First-principles data

RhAgTe2 (R-3m) by DFT-r2SCAN => bulk modulus B_0 66 GPa
ordered Ga0.6Al0.4Bi (C2) by PET-OMat-S (machine-learned potential) => bulk modulus B_0 36 GPa